Compound, Space group, Functional, Computed electronic band gap [eV]
Hg3BeTe4, P-43m, HSE06, 0.93
Ba2Sb3, P21/c, r²SCAN+rVV10, 0.52
AuPb4, Ccce, r2SCAN, 0.00
stannite-type CuZn2GaS4, -, HSE06, 2.63